Simulation summary

r2SCAN predicts that orthorhombic ZnRuNiTi (space group Pmmm, #47) has a mean Bader basin volume (Ti) of 9.1 Å³, a mean Bader basin volume (Ni) of 13.6 Å³, a mean Bader basin volume (Ru) of 17.6 Å³ and a mean Bader basin volume (Zn) of 11.8 Å³.

r2SCAN predicts that monoclinic ordered Hf0.5Ti0.5Pd2 (space group C2/m, #12) has a mean Bader basin volume (Hf) of 12.5 Å³, a mean Bader basin volume (Ti) of 10.0 Å³ and a mean Bader basin volume (Pd) of 18.4 Å³.

r²SCAN+rVV10 predicts that InSbSe (space group Cm) has a mean Bader basin volume (In) of 23.6 Å³, a mean Bader basin volume (Sb) of 41.3 Å³ and a mean Bader basin volume (Se) of 35.2 Å³.

r²SCAN+rVV10 predicts that C12H24CoN18O10 (space group P-1) has a mean Bader basin volume (Co) of 8.8 Å³, a mean Bader basin volume (C) of 5.9 Å³, a mean Bader basin volume (O) of 18.7 Å³, a mean Bader basin volume (N) of 16.5 Å³ and a mean Bader basin volume (H) of 1.9 Å³.